DFT results

| Formula | Symmetry | System | Method | Remark | Result |
|---|---|---|---|---|---|
| copper tantalum telluride | P-43m, #215 | native Te interstitial | HSE06 | - | charge-state transition level (1+/2+) referenced to the VBM 0.06 eV; charge-state transition level (1+/2+) under the CBM 1.66 eV; charge-state transition level (0/1+) referenced to the VBM 0.54 eV; charge-state transition level (0/1+) under the CBM 1.18 eV; charge-state transition level (1−/0) referenced to the VBM 1.69 eV; charge-state transition level (1−/0) under the CBM 0.02 eV |
| molybdic anhydride-II | P21/m, #11 | Ni substituting for Mo, in equilibrium with the host's decomposition products | r2SCAN+rVV10 with HSE06 band edges | - | formation energy at the VBM for charge state +1 2.55 eV; formation energy at the VBM for charge state 0 3.72 eV; formation energy at the VBM for charge state -1 6.01 eV; formation energy at the VBM for charge state -2 8.68 eV; formation energy at the VBM for charge state -3 11.80 eV; formation energy at the VBM for charge state -4 15.94 eV |
| barium manganese tetrafluoride | Cmc21, #36 | neutral F vacancy, under F-rich growth conditions, 4a site at x = 0, y = 0.46, z = 0.39 | r2SCAN+U | - | net magnetic moment change Δμ 1 μ_B |
| GdO24Y15 (001) | C2, #5 | YO3 termination above GdY, from the bulk band edges | HSE06 | - | electron affinity χ 0.1 eV |
| Pt3Ta (100) | Pmmn, #59 | Pt3Ta termination above Pt3Ta | r2SCAN | - | out-of-plane displacement of outer tantalum atoms (positive away from the slab centre) -0.18 Å; out-of-plane displacement of outer platinum atoms (positive away from the slab centre) 0.01 Å |
| N3WY | C2/c, #15 | N vacancy, at (0.13, 0.24, 0.15), Wyckoff 8f | r2SCAN with HSE06 band edges | further charges may be stable | ZPL energy for electron capture by the +2 charge state 2.37 eV; Franck-Condon shift d_FC for capture of an electron by a center of charge +2 0.43 eV; mean phonon energy ħω for electron capture at q = +2 58 meV; S (Huang–Rhys, lower bound) for e⁻ capture at q = +2 7.3; classical electron capture barrier ΔE_b (initial charge +2) 2.23 eV; emission peak energy for radiative electron capture in charge state +2 1.95 eV |
| Ag6SiO4(SeO4) | I41/amd | Cl on O's site, site 16h at 0 0.06 0.82, in equilibrium with the phases into which the crystal would decompose | r2SCAN with HSE06 band edges | - | formation energy for E_F in the middle of the band gap 2.22 eV |
| GeO6Se2 | Pa-3, #205 | O vacancy | DD-RSH-CAM | - | charge-state transition level (1+/2+) referenced to the VBM 2.06 eV; charge-state transition level (1+/2+) under the CBM 4.89 eV; charge-state transition level (0/1+) referenced to the VBM 3.75 eV; charge-state transition level (0/1+) under the CBM 3.20 eV; charge-state transition level (1−/0) referenced to the VBM 5.95 eV; charge-state transition level (1−/0) under the CBM 1.00 eV |